{"compound": "α-cristobalite SiO2(101) with 2.4 OSiMe3 and 2.4 OH per nm²", "system": "C atom (in a molecule with no bond to the surface; bonded to 2 H and 2 C; one of 2 alike) of intact adsorbed BuNH2, coverage 0.61 per nm²", "method": "PBEsol ΔSCF on r2SCAN+rVV10 geometries", "remark": "its lab check passed, but had no case like this; one of several forms of this termination", "core-level C 1s binding energy (from the vacuum level of the adsorbate-free surface, calibrated to one measured line) [eV]": 289.69}